Crystal	Symmetry	System	Functional	Result
Mn₃NiY₂	R3̄m	NSP calculation	DFT-r2SCAN	crystal density 7.25 g/cm³; cohesion energy 3.47 eV per atom; N(E_F) 1.132 per eV per atom
Al₃O₆Sc	P1̄	-	DFT-r2SCAN	crystal density 3.90 g/cm³; energy above the convex hull of competing phases 24 meV per atom; cohesion energy 6.61 eV per atom
ScZn2Ga	Cm	-	DFT-r2SCAN	crystal density 6.06 g/cm³; energy above the convex hull of competing phases 84 meV per atom; cohesion energy 2.84 eV per atom; N(E_F) 0.35 per eV per atom
NdNi2SbO6	P212121	-	r²SCAN+U+rVV10	crystal density 6.79 g/cm³; energy above the convex hull of competing phases 42 meV per atom
CrFeN₄ScY	Imma	-	DFT-r2SCAN	crystal density 5.64 g/cm³; energy above the convex hull of competing phases 153 meV per atom; cohesion energy 5.58 eV per atom; N(E_F) 0.03 per eV per atom
La₃MoO₆	P1̄	-	DFT-r2SCAN	crystal density 6.02 g/cm³; energy above the convex hull of competing phases 65 meV per atom; cohesion energy 6.68 eV per atom
CoInPt	Cmcm	-	DFT-r2SCAN	crystal density 12.24 g/cm³; energy above the convex hull of competing phases 186 meV per atom; cohesion energy 4.50 eV per atom; N(E_F) 0.48 per eV per atom
Rh₃S₂Sc₃Si	P6̄2m	-	DFT-r2SCAN	crystal density 6.55 g/cm³; energy above the convex hull of competing phases 184 meV per atom; cohesion energy 5.66 eV per atom; N(E_F) 0.50 per eV per atom